First-principles data

At the HSE06 on r²SCAN geometries level, an O atom (bonded to 1 In, 1 Ga and 2 Zn; 3.13 Å from the defect) at an O vacancy holding two H (charge 0; as two H on metals; the missing O was bonded to 1 Ga and 3 Zn; nearest metals Ga at 1.6 Å, Zn at 2.1 Å, Zn at 2.2 Å, Zn at 2.7 Å and Zn at 3.4 Å) in a-InGaZnO (In:Ga:Zn = 1:3:6) (remark: such values missed their lab check; a learned potential made the glass) shows a quadrupole coupling C_Q of ¹⁷O of 3.79 MHz. According to LAK on r²SCAN geometries, an O atom (bonded to 2 In, 1 Ga and 1 Zn at 1.89 to 2.31 Å) in a-InGaZnO (In:Ga:Zn = 2:1:3) (non-defective cell, melt-quench realization 4) (remark: such values missed their lab check; a learned potential made the glass) has a quadrupole coupling C_Q of ¹⁷O of 2.08 MHz.